Simulation summary

Q: What does LAK give for GaAs?
A: The theoretical band gap E$_{g}$ is 1.01 eV.
Measurements on GaAs (F-43m) find a band gap of 1.4 eV (300 K).

Q: What does r²SCAN give for tetragonal BaO$_{2}$ (+1.5% uniaxial strain along [110])?
A: The theoretical band gap E$_{g}$ is 2.65 eV.